DFT results

Formula  Space group  Functional  Highest polar longitudinal frequency [cm-1]
Sn2CdBeAs4  I-42m, no. 121  r2SCAN and r2SCAN+rVV10  498